## Pd12AuPb3 (space group P4/mmm)
r²SCAN results
reflectance at 589 nm: 63.89 %
refractive index at 589 nm: 3.043
extinction coefficient at 589 nm: 4.167
extinction coefficient at 193 nm: 1.673

## Ag2HgGeSe4 (space group Pmn21)
PBEsol results
reflectance at 589 nm: 33.27 %
refractive index at 589 nm: 3.358
extinction coefficient at 589 nm: 1.065
refractive index at 193 nm: 1.768
extinction coefficient at 193 nm: 1.964

## tetragonal CdMnOS (space group P4/nmm, #129), lattice fixed to that of CdCoOS
PBEsol results
reflectance at 589 nm: 31.20 %
refractive index at 589 nm: 1.817
extinction coefficient at 589 nm: 1.621
refractive index at 193 nm: 1.575
extinction coefficient at 193 nm: 1.428

## rhombohedral Ti4VC2N3 (space group R3m, #160)
r²SCAN results
reflectance at 589 nm: 44.26 %
refractive index at 589 nm: 2.012
extinction coefficient at 589 nm: 2.317
refractive index at 193 nm: 2.055
extinction coefficient at 193 nm: 2.047